Computed values

* the Σ9 (552)/(-1-12)[1-10] asymmetric tilt grain boundary in CsCl-type IrAl: DFT (PBEsol) (remark: not checked against measurements) grain boundary energy 1.602 J/m2
* CSL Σ3 asymmetric tilt grain boundary (22-1)/(001), common axis [1-10], in fcc aluminum: RPBE (remark: the same calculation in r2SCAN missed its lab check) grain boundary energy 0.339 J/m2
* Σ21 (111) twist grain boundary in diamond-cubic Ge: r2SCAN meta-GGA (remark: not checked against measurements) grain boundary energy 0.528 J/m2, grain-boundary free volume per unit area 0.17 Å
* twin boundary parallel to (-112) in β-phase Ga2O3: DFT (PBEsol) (remark: not checked against measurements) grain boundary energy 0.606 J/m2
* Σ9 (110)/(-7-78)[1-10] asymmetric tilt grain boundary in bcc Ta: DFT (PBEsol) (remark: the same calculation in r2SCAN missed its lab check; may depend on the cell's size) grain boundary energy 1.450 J/m2
* Σ77 (8-23)[11-2] symmetric tilt grain boundary in bcc W: DFT (PBEsol) (remark: the same calculation in r2SCAN missed its lab check) grain boundary energy 2.719 J/m2
* Σ13(431)[-111] symmetric tilt GB in fcc Ir: RPBE (remark: the same calculation in r2SCAN missed its lab check) grain boundary energy 1.698 J/m2
* (43-71) twin boundary of WC-structured TaN: RPBE (remark: not checked against measurements; a lower structure may exist) grain boundary energy 2.455 J/m2